DFT results

crystal; symmetry; case; theory; remark; result; measured
the reaction Ru(C2H5)Cp(CO)2* → RuCp(CO)2* + C2H5* on Ru(0001) precovered with 3.8 NH per nm²; -; 1.59 nm² cell; harmonic transition-state theory on RPBE//rev-vdW-DF2; "may be too fast, as any rise to the separated fragments isn't counted; the reactant is unbound in this method, so this means little"; "base-10 logarithm of the forward reaction rate constant in s⁻¹ at 200 °C 6.4; base-10 logarithm of the forward reaction rate constant in s⁻¹ at 300 °C 7.7; base-10 logarithm of the forward reaction rate constant in s⁻¹ at 400 °C 8.7"; -
a-SiCN:H with 39 at.% H (modeled as Si₃₆N₂₂C₂₈H₅₄); -; reaction Si-C + HBr → Si-Br + H-C of one molecule with one Si-C bond, product geometry after breaking one typical 1.89 Å bond that joined the target Si (neighbors: 3 N, 1 C) to the leaving C (neighbors: 2 H, 2 Si, angles to this bond 107°, 110° and 115°); r2SCAN+rVV10; "the glass is a bond-switching model; the molecule splits at another bond first"; "q_Bader(attacked Si) 2.95 e; net Bader charge on the departing C -0.68 e; QTAIM charge of the molecule's Br atom -0.66 e; q_Bader(transferred H) 0.00 e"; -
CCHCHCHCCHC(ads) → CCHCHCHC(ads) + CHC(ads) on Ir(111); -; -; r2SCAN+rVV10//rev-vdW-DF2; not checked against measurements; reaction energy relative to isolated adsorbed species, without coadsorbate interactions 0.31 eV; -
CH₃C(C)NH(a) → CH₃CNH(a) + C(a) on the rhodium (111) surface; -; -; harmonic transition-state theory on RPBE//rev-vdW-DF2; -; "base-10 logarithm of the forward reaction rate constant in s⁻¹ at 200 °C 3.6; base-10 logarithm of the forward reaction rate constant in s⁻¹ at 300 °C 5.2; base-10 logarithm of the forward reaction rate constant in s⁻¹ at 400 °C 6.4; log10 of the site-normalized backward rate constant in s⁻¹ at unit coverages, 300 °C 6.8"; -
methylated amorphous SiO2 (a model of SiOCH), with 2.8 Si-CH3 and 1.4 OH per nm²; -; "bis(ethylcyclopentadienyl)ruthenium adsorbed on a full inhibitor layer of (dimethylamino)dimethyl(3,3,3-trifluoropropyl)silane (bound by SiMe2(C2H4CF3)(NMe2) + H* → SiC5H10F3* + C2H7N; 0.7 per nm²), 1.45 nm² cell"; transition-state theory on rev-vdW-DF2//r2SCAN+rVV10; "not checked against measurements; one patch of a glass that a learned potential made; the slab may have a lower form; with estimated vibrations"; "Arrhenius activation energy of molecular desorption at 250 °C 0.56 eV; lg(k_des/s⁻¹), molecular desorption, T = 150 °C 11.6; lg(k_des/s⁻¹), molecular desorption, T = 250 °C 12.9"; -
hydroxylated m-ZrO₂(1̄11) with 4.5 bridging OH/nm²; -; "reaction MoCl5 → MoCl4* + Cl* at a full inhibitor layer of butanethiol (bound by BuSH + OH* → C4H9S* + H2O; 3.0 per nm²), less one molecule per cell,, 1.33 nm² supercell, gas pressure 10 Pa"; transition-state theory on r2SCAN+rVV10; "not checked against measurements; from a constrained structure, not a true saddle; the product can fall back, so it assumes a further step that takes 1 s; the true top may be higher; with estimated vibrations"; "log10 of the net rate per site in s⁻¹ at 250 °C, ignoring competing reactions -0.9; log10 of the net rate per site in s⁻¹ at 400 °C, ignoring competing reactions -0.7; log10 of the net rate per site in s⁻¹ at 550 °C, ignoring competing reactions -1.2"; -
Li-Mg-Pb compound Li₂MgPb; Fm3̄m, No. 225; crystal structure from r2SCAN; r2SCAN+SOC; -; ρ₀λ product (constant mean free path approximation) 20.0 ×10⁻¹⁶ Ω m²; -
the aqueous cleavage of the Ga-N bond of Ga(OH)2(H2O)-NH2 (a cluster model of GaN) by H3PO4; -; 3 further explicit waters, etchant at 1 mol/L, a path on which the metal first binds the new group; ωB97M-V/SMD//B3LYP-D4; "this method missed its lab check; includes the metal's uptake of water; the metal may hold too few waters"; "Gibbs free energy of the reactant complex relative to the separated reactants at 25 °C 1.5 kJ/mol; Gibbs activation energy ΔG‡ of TS1 measured from the separate reactants (2 H transfers with formation of the Ga-O bond, 25 °C) 21.8 kJ/mol; free energy at 25 °C of the intermediate with the bond unbroken and a new non-aqua ligand on the metal centre, relative to the isolated reactants -25.0 kJ/mol; ΔG‡(TS2) with respect to the separated reactants for Ga–N bond scission at 25 °C 25.3 kJ/mol; product-complex free energy at 25 °C, referenced to the free reactants -27.1 kJ/mol"; -
klockmannite CuSe; -; -; r2SCAN meta-GGA; -; "a-axis length 3.986 angstrom; unit-cell parameter c 17.346 angstrom"; "a = 3.94, c = 17.25 Å (klockmannite, approximately B18 type, subcell; superstructure a'=12a)"
single Re atom on unsupported 1H-phase MoS₂ monolayer with a pore left by removing one Mo and its full shell of six S; -; -; RPBE on r2SCAN+rVV10 geometries; "not checked against measurements; the empty opening is metastable; a trap on the path costs more to leave; leaving the opening costs more"; through-sheet diffusion barrier from where the atom lands 0.38 eV; -
hydroxylated (1̄11)-oriented monoclinic HfO₂ bearing 2.3 terminal hydroxyls and 2.3 bridging hydroxyls (OH) per nm²; -; etch step *Hf + *OH + HBr(g) → *Hf-Br + H2O(g) (HBr turning OH into H2O), periodic surface cell, 1.31 nm² in area; rev-vdW-DF2//r2SCAN+rVV10; "not checked against measurements; no saddle was found; the barrier from the intact adsorbed state is unknown"; highest overall barrier between any state and a later state, with the desorption step counted 1.08 eV; -
gas-phase reaction GeEtCl3 → GeHCl3 + C2H4; -; -; transition-state theory on ωB97M-V//PBE0-D3(BJ); not checked against measurements; "log10 k∞ (s⁻¹) at 200 °C -27.6; log10 k∞ (s⁻¹) at 300 °C -20.5; log10 k∞ (s⁻¹) at 400 °C -15.5"; -
gaseous Ti(MeCp)I3; -; name: triiodo(methylcyclopentadienyl)titanium; r2SCAN-D4//ωB97X-D3(BJ); "not checked against measurements; probably a little low, as the bonds to iodine come out too short"; "electron affinity at the fixed neutral geometry 1.82 eV; VDE (anion) 2.31 eV"; -
one nickel atom incorporated on the tantalum sublattice of Al₃Ta at 4.0 Å below the aluminum-terminated (110) face; -; -; RPBE on rescaled rev-vdW-DF2 geometries; the same calculation in rev-vdW-DF2 missed its lab check on pure metals; substitutional formation energy referenced to ferromagnetic solid Ni and to solid Ta 0.75 eV; -
wurtzite Al₀.₆₇Sc₀.₃₃N with 8.33% B on the cation sublattice; -; uniform switching path through layered-hexagonal, (0001) film, ε_biax = -1%, one quasirandom Al₂₈Sc₁₆B₄N₄₈ cell; DFT-LDA; "the same calculation in r2SCAN+rVV10 missed its lab check; real films switch at far lower fields"; "Ec (intrinsic, max. path slope, forward) 19.0 MV/cm; intrinsic coercive field from the maximum slope of the switching path, backward 33.1 MV/cm"; -
gas-phase reaction Al(CH3)ClI → AlI + CH3Cl; -; -; RPBE//PBE0-D3(BJ); not checked against measurements; enthalpy change for the reaction at 298 K 257.9 kJ/mol; -